Computed values

bct indium metal, (001) surface, thickness t = 6.7 Å by r2SCAN -> mean distance to the nearest neighbour 3.288 Å, distance between the film's outermost nuclei 4.494 Å, shortest distance between two atoms 3.288 Å